DFT results

## HgMgSe2 (space group I-42d), -2% [001] uniaxial strain
PET-OMat-S (machine-learned potential) results
remark: without LO-TO splitting
top zone-centre optical mode: 270 cm^-1